DFT results

GeSi3O8 (No. 47), -0.5% uniaxial strain parallel to [001]
functional: PBEsol
atomic volume: 8.2 Å³ per atom

tantalum niobium carbide (TaNbC2) (No. 174), (0001) plane strained biaxially by +3%
functional: LDA
atomic volume: 12.2 Å³ per atom

InBPAs (No. 160)
functional: r2SCAN
atomic volume: 18.6 Å³ per atom

La2NP (R-3m)
functional: PBE
atomic volume: 22.9 Å³ per atom